Q: What does optB88-vdW on rev-vdW-DF2 geometries give for an ordered monolayer of the carboxylic acid C19H38O2 (R-COOH → RCOO* + ½ H2, R = octadecyl) on clean aluminum (111) surface (4.84 molecules per nm², 1 per cell) (remark: not checked against measurements; noisy by about 0.05 eV)?
A: The substrate workfunction (WF) before SAM deposition is 4.26 eV.

Task: estimate the rev-vdW-DF2 result for an ordered monolayer of the carboxylic acid C9H18O2 (R-COOH → RCOO* + H*, R = octyl, H* on a surface anion) on bare RuO2(110) (3.4 molecules per nm², 2 per cell) (remark: not checked against measurements; r2SCAN+rVV10's magnetism here may be an artefact).
Answer: substrate workfunction (WF) before SAM deposition 5.68 eV

Q: What does optB88-vdW on rev-vdW-DF2 geometries give for an ordered monolayer of the phosphonic acid C11H26NO3P (R-PO(OH)2 → RPO3H* + ½ H2, R = 11-aminoundecyl) on clean nickel (111) surface (4.81 molecules per nm², 1 per cell) (remark: not checked against measurements; noisy by about 0.05 eV)?
A: The substrate workfunction (WF) before SAM deposition is 5.39 eV.